DFT results

a free-standing (01-12) film of 8 cation layers cut from α (corundum, R-3c) Al2O3, indexed on a 4.8 × 4.8 × 13.0 Å cell, 2×2 cell, bare, doped with 2 Mg for Al and 1 O vacancy per 97 Å² cell, dopants in the middle layers by PBEsol on r2SCAN+rVV10 geometries (remark: not checked against measurements) → solution energy (taking up rock-salt MgO and giving off corundum) 1.562 eV per Mg, magnitude of the change in the vacuum-level step ΔE_vac due to doping 0.26 eV